Computed values

Q: What does TM give for Ti4CoNiAl5 (Pm) ((010) plane strained biaxially by -2%)?
A: The average DOS within approximately ±0.4 eV of the Fermi level is 0.584 states/eV per atom.

Q: What does r²SCAN give for LaOsAl4 (Pmma) ((010) plane strained biaxially by -1.2%)?
A: The average DOS within approximately ±0.4 eV of the Fermi level is 0.382 states/eV per atom and the average in-plane stress (tensile positive) is -2.111 GPa.